DFT results

formula	space group	case	functional	remark	magnetic moment per atom [μB/atom]	observed
Fe3Ge	Pm-3m	-	mBEEF	-	1.89	saturation moment per atom = 1.65 μB (cubic)
dicobalt boride	I4/mcm	-	r²SCAN+rVV10	-	0.88	saturation moment per atom = 0.507 μB (Al2Cu type, bulk magnetic measurements)
SrMn2Sb2	P-3m1	-	PBEsol+SOC	not the ground state	1.32	-
Co7In	Fm-3m	on the lattice of Rh7In	DFT-HSE06	-	1.71	-
CoNi3	R-3m	+2.4% biaxial strain in the (0001) plane	DFT (LDA)	-	0.87	unstrained Co0.25Ni0.75 (alloy, fcc, Fm-3m): saturation moment per atom = 0.876 μB (298 K)
hexagonal MnCoGe	P6_3/mmc	+0.8% biaxial strain in the (10-10) plane	DFT-r2SCAN	-	1.45	unstrained MnCoGe (Ni2In type, P63/mmc): saturation moment per atom = 0.9 μB
Mg3NiO4	Pm-3m	-3% uniaxial strain along [110]	DD-RSH-CAM	-	0.00	-
NbRhBi	F-43m	-	DFT-PBEsol	-	0.28	-
Rh3Si	P4/mmm	-	DFT (LDA)	-	0.00	-
Ta2MnVPt4	Cmmm	-	OFR2	doubtful	0.21	-
Nb2VCu	Ama2	-	DFT-HSE06	-	0.34	-
Li2MnSnSe4	I-4	-1.5% biaxial strain in the (001) plane	PBEsol+U+SOC	-	0.00	-